formula, symmetry, system, theory, remark, calculated band-gap energy [eV]
TaMo2CrN4, P3m1, at 3 GPa, r2SCAN meta-GGA, doubtful, 0.0